a 6-atom In cluster on Si(100)-(2×1), with one H on each dimer atom, lowest heaped or upright form; r²SCAN+rVV10; minimum In–In distance within the cluster: 2.89 angstrom; nearest-neighbor distance to a surface H atom: 2.51 angstrom; Σq_Bader over the cluster atoms: 0.38 e; cluster net spin magnetic moment from Hirshfeld analysis: 0.0 Bohr magnetons; E_adh (vs. isolated cluster at its as-adsorbed geometry, positive if bound): 1.39 eV
glassy InGaZnO4, O atom (bonded to 1 In, 1 Ga and 1 Zn; 3.06 Å from the defect) at interstitial H (charge -1; as H on metal; nearest metals Zn at 1.7 Å, Zn at 1.7 Å, Ga at 2.8 Å, Zn at 3.4 Å and Ga at 3.5 Å); DFT-r2SCAN (remark: not checked against measurements; a learned potential made the glass; usually not the lowest form at this charge; includes a lasting rearrangement of the glass; without the cell's charged background, about 0.2 eV higher per unit of positive charge; with the core hole its sign may differ); initial-state O 1s core-level binding energy shift relative to the O average in the defect-free film: -0.16 eV; initial-state O 1s core-level binding energy shift relative to the same atom in the defect-free structure: 0.18 eV